First-principles data

With HSE06, we obtain for Zn2Pt3O8 (P4332, no. 212) a theoretical min. direct gap of 2.50 eV, a theoretical Eg^SOC of 2.57 eV, a density of 9.18 g/cm³ and an energy relative to competing phases of 65 meV per atom.
Calculations on PbHfCl6 (R-3, no. 148) with r2SCAN+rVV10 yield a volume per atom of 27 Å^3/atom.
Calculations on LuW3C (P4/mmm) with r2SCAN yield a density of 15.90 g/cm³, an energy relative to competing phases of 111 meV per atom, a crystal binding energy relative to isolated atoms of 7.30 eV per atom and an electronic density of states at the Fermi level N(EF) of 0.33 per eV per atom.
Calculations on ordered Mg0.5Zn0.5Te0.5Se0.5 (R3m, no. 160) with r2SCAN yield an optical dielectric constant calculated with r2SCAN of 5.83.
With r2SCAN, we obtain for ordered In0.5Al0.5F3 (R-3, no. 148) an E_f of -3.3 eV per atom.
With r2SCAN+rVV10, we obtain for Ba5O3Se2 (Immm, no. 71) a density of 5.43 g/cm³, an energy relative to competing phases of 71 meV per atom and a crystal binding energy relative to isolated atoms of 5.09 eV per atom.
With r2SCAN, we obtain for the (101) face of Y3NiRh2 (Pnma, no. 62) (no spin) a work function Φ of 2.7 eV.
Calculations on Y2RhAg (Fm-3m) with PBEsol yield a volume per atom of 21 Å^3/atom.